Calculated properties

trigonal Li$_3$Ta$_2$NbIr$_3$Ga$_3$ [P3m1, trigonal] by r2SCAN+rVV10 => E$_f$ -0.65 eV/atom
triclinic Hf$_8$O$_{15}$ [P1, triclinic] by r2SCAN => rigidity modulus 94 GPa, Young's modulus 237 GPa
orthorhombic HgV$_2$O$_6$ [Pbca, orthorhombic] by DD-RSH-CAM with spin-orbit coupling => calculated bandgap difference (lowest direct − fundamental, DD-RSH-CAM) 0.01 eV
trigonal Li$_5$MgHf$_{18}$N$_{24}$ [P$\bar{3}$m1, trigonal], wavelength: 633, thickness: 10 by PBEsol => a* (redness/greenness) -11, colour coordinate b* -20, C* value in CIELAB colour space 23, flat-surface solar absorptance 47 %, T$_{vis}$ (daylight, 10 nm thick film) 85 %, width of the hyperbolic energy window 0.00 eV
CoFe4Te4 [Pmm2] by r2SCAN => volume 22.2 A^3/atom
trigonal SrMg$_2$As$_2$ [P$\bar{3}$m1, trigonal], (0001)-oriented surface by r2SCAN+rVV10 => surface formation energy 0.82 J m-2
monoclinic NaLa$_2$FeO$_6$ [P2$_1$/c, monoclinic] by r2SCAN+U => D$_{calc}$ 6.00 g cm⁻³, energy relative to competing phases 9 meV atom⁻¹
orthorhombic LaY$_3$Rh$_3$PtSbTe$_3$ [Amm2, orthorhombic], temperature: 600, bands: hse06, carriers: holes, doping: 19 by strained cells' levels (r2SCAN, without spin-orbit coupling) => hole deformation potential Ξ$_h$ 1.8 eV
rhombohedral Mg$_2$Cu$_2$Be$_{15}$ [R$\bar{3}$m, rhombohedral] by r2SCAN => compression modulus 108 GPa
rhombohedral TiNb$_4$O$_5$ [R$\bar{3}$m, rhombohedral] by PBEsol => rigidity modulus 151 GPa, Young's modulus 378 GPa
rutile SnO2 [P42/mnm], temperature: 300 by Boltzmann equation in PET-MAD, on a structure that the potential relaxed and DFT didn't => average κ$_L$ at 300 K (MLIP, BTE) 44.68 W/(m K), largest eigenvalue of the κ$_l$ tensor at 300 K (MLIP + BTE) 59.20 W/(m K), κ$_L$ along the lowest-κ direction at 300 K (MLIP, BTE) 37.42 W/(m K), κ$_{ph}$ anisotropy ratio (max/min, 300 K, MLFF + BTE) 1.58, average isotopically pure lattice thermal conductivity at 300 K (BTE, machine-learning potential) 47.35 W/(m K), average fractional linewidth Γ/ω at T = 300 K from the phonon BTE with an ML potential 0.67 % [experiment: thermal conductivity 30.3 W/(m K) (ceramic, 311 K, 98% SnO2, bulk density 6.62 g/cm3)]
delafossite CuFeO$_2$, double counting: following, bands: pbesol, kelvin: 600, wavelength: 633 by PBEsol+DMFT at 600 K with no U on the anions, paramagnetic, at long wavelengths => DMFT refractive index n in the long-wavelength limit 2.37
monoclinic SrFe$_2$O$_4$ [P2$_1$/c, monoclinic], (101)-oriented surface by r2SCAN => surface formation energy 0.98 J m-2
Hf2TiO6 [C2/c] by G0W0 with spin-orbit coupling => calculated band gap 5.26 eV
CuSc3O5 [Pbam] by r2SCAN+U => magnetic moment 0.00 Bohr magnetons per atom
monoclinic ordered Ta$_{0.5}$Nb$_{0.5}$O$_2$ [C2/m, monoclinic] by r2SCAN => r2SCAN λ$_{ep}$ at 0.05 e⁻/atom doping 0.25, r2SCAN logarithmically averaged phonon energy ħω_log with 0.05 added electrons per atom 37.0 meV, r2SCAN-based critical temperature for superconductivity in anisotropic theory under n-type doping of 0.05 electrons per atom 0.0 K, SC transition temperature (r2SCAN, electron-doped, 0.05 e⁻/atom) 0.0 K